| crystal | symmetry | case | method | result |
|---|---|---|---|---|
| BeAg2I4 | I-42m | - | DD-RSH-CAM | theoretical widest gap near the Fermi level 4.668 eV; theoretical gap between filled and empty levels 4.668 eV |
| GaAlTeSe | P3m1 | - | HISS | theoretical widest gap near the Fermi level 1.594 eV; theoretical gap between filled and empty levels 1.594 eV |
| TaV2W3 | P4/mmm | niobium replacing tungsten (next to 8 V and 6 W), 1 out of 12 | r2SCAN+D3(BJ)-ATM | substitution energy 0.3 eV |
| Sc3PtNi2 | P4/mmm | (110) face, thickness t = 9.0 Å | HSE06 | theoretical band gap 0.0 eV |